Relaxed structures from a DFT study of SiH3N(CH3)2 adsorbed on Si-terminated tetragonal MoSi2(112) precovered with 5.6 I per nm²

They can include metastable forms and reference structures, such as a clean host or a free molecule. Learned potentials proposed many of the starting structures, and made any amorphous part.

A slab (I7Mo24Si60), relaxed in rev-vdW-DF2 with the first 48 atoms held:
91
Lattice="12.8556 0 0 -3.222 9.6417 0 0 0 30" pbc="T T F"
Si 3.178 3.18 6
Si 9.606 3.18 6
Si -0.039 6.394 6
Si 6.389 6.394 6
Si 3.172 9.608 6
Si 9.6 9.608 6
Si 5.609 2.397 6.673
Si 12.036 2.397 6.673
Si 2.392 5.611 6.673
Si 8.82 5.611 6.673
Si -0.825 8.825 6.673
Si 5.603 8.825 6.673
Mo 1.581 1.583 7.321
Mo 8.009 1.583 7.321
Mo 4.793 4.797 7.321
Mo 11.22 4.797 7.321
Mo 1.576 8.011 7.321
Mo 8.004 8.011 7.321
Si 3.982 0.769 7.968
Si 10.41 0.769 7.968
Si 0.765 3.983 7.968
Si 7.193 3.983 7.968
Si 3.977 7.197 7.968
Si 10.404 7.197 7.968
Si 3.196 3.199 8.641
Si 9.624 3.199 8.641
Si -0.02 6.413 8.641
Si 6.407 6.413 8.641
Si 3.191 9.627 8.641
Si 9.619 9.627 8.641
Mo 5.597 2.385 9.289
Mo 12.024 2.385 9.289
Mo 2.38 5.599 9.289
Mo 8.808 5.599 9.289
Mo -0.836 8.813 9.289
Mo 5.591 8.813 9.289
Si 1.57 1.571 9.937
Si 7.997 1.571 9.937
Si 4.781 4.785 9.937
Si 11.209 4.785 9.937
Si 1.564 7.999 9.937
Si 7.992 7.999 9.937
Si 4 0.787 10.609
Si 10.428 0.787 10.609
Si 0.784 4.001 10.609
Si 7.212 4.001 10.609
Si 3.995 7.215 10.609
Si 10.423 7.215 10.609
Mo 9.605 3.205 11.25
Mo 3.201 9.63 11.245
Mo 3.193 3.198 11.252
Mo -0.038 6.402 11.263
Mo 6.407 6.386 11.269
Mo 9.617 9.607 11.261
Si 5.608 2.409 11.87
Si 12.021 2.389 11.851
Si 2.414 5.606 11.854
Si 8.746 5.66 11.859
Si -0.813 8.815 11.856
Si 5.623 8.822 11.864
Si 8.032 1.609 12.604
Si -1.499 4.772 12.581
Si 4.79 4.78 12.746
Si 1.598 1.579 12.75
Si 1.571 8.009 12.778
Si 8.025 8.014 12.789
Mo 4.019 0.788 13.102
Mo 3.992 7.221 13.1
Mo 10.437 0.812 13.165
Mo 0.826 4.007 13.172
Mo -2.372 7.267 13.236
Mo 7.227 3.932 13.299
Si 12.838 0.008 13.838
Si 6.306 6.589 13.847
Si 3.205 9.558 13.81
Si 3.229 3.178 13.852
Si 0.022 6.414 13.853
Si 9.486 4.968 14.013
Si -0.791 2.466 14.305
Si -0.809 9.062 14.444
Si 5.72 2.169 14.488
Si 9.37 2.682 14.504
Si 2.442 5.689 14.471
Si 5.593 8.914 14.505
I 6.54 5.067 15.876
I 9.91 6.588 15.988
I -0.905 9.377 16.94
I 5.684 1.803 16.988
I 9.765 2.743 17.029
I 2.32 5.631 16.974
I 5.576 8.598 16.991
